Task: estimate the MACE-MPA-0 (machine-learned potential) result for Ca₂AuGa₃ in Cm (uniaxial [001] strain of -1.6%).
Answer: lowest zone-center optical phonon frequency (negative if imaginary) 58.15 cm⁻¹

Q: What does DFT-PBEsol give for Ta4W2Mo3 in P-3m1?
A: The E_form is -0.15 eV/atom.

Q: What does DFT-PBEsol give for Nb5VIn2 in I4/mmm?
A: The bulk modulus B is 154 GPa.

Task: estimate the hybrid DFT (HSE06) result for Zr₃Sb in Pm3̄m.
Answer: calculated band gap 0.00 eV

Q: What does MN15-L give for Pt₃Au₂Cu in P3̄m1 (uniaxial [11̄00] strain of -1.5%)?
A: The DOS within ~0.2 eV of EF is 0.449 states/eV per atom.

Q: What does DFT-PBEsol give for Mg3Cd3Pt4Au2 in I4/mmm (remark: doubtful)?
A: The mixing enthalpy with respect to P4/mmm Mg₃Pt₂Au and P4/mmm Cd₃Pt₂Au is -12.35 meV/atom.

Q: What does hybrid DFT (HSE06) give for MoPt₂Se₄Te₂ in C2/m?
A: The calculated band gap is 0.00 eV.

Task: estimate the hybrid DFT (HSE06) result for SrHg2Si2 in I4/mmm.
Answer: cell volume per atom 23.1 Å^3/atom

Task: estimate the DFT-PBEsol result for Sc3GaN4 in Pmmm (+2.4% biaxial strain in the (010) plane, other dimensions held).
Answer: strain energy Es 17.85 meV/atom and direction-averaged in-plane stress σip (positive for tension) 10.70 GPa

Task: estimate the DFT (r2SCAN) result for TaRuSb in F-43m (+3.6% uniaxial strain along [001], other dimensions held).
Answer: strain energy Es 21.18 meV/atom and uniaxial stress (tension positive) 9.465 GPa

Q: What does DFT (r2SCAN) give for ZnN6 in C2 (remark: doubtful)?
A: The conduction-band effective mass is 1.44 mₑ.

Task: estimate the BLYP result for Ta₃W₅ in Cmmm.
Answer: DOS within ~0.2 eV of EF 0.462 states/eV per atom

Q: What does DFT (r2SCAN) give for InAlBSb3 in Cm?
A: The cell volume per atom is 27.0 Å^3/atom.

Task: estimate the DFT-PBEsol result for PtAu₄ in I4/m (-0.75% biaxial strain parallel to (100)) (remark: without LO-TO splitting).
Answer: highest-frequency Γ mode without LO–TO splitting 146 cm⁻¹

Task: estimate the LDA+SOC result for TaTiCN in Imm2 (remark: doubtful: it includes the strain energy of another functional's geometry).
Answer: E_form -0.89 eV/atom

Q: What does r²SCAN+D3(BJ)-ATM give for Sc₃PdAg₂ in P4/mmm?
A: The cell volume per atom is 19.0 Å^3/atom.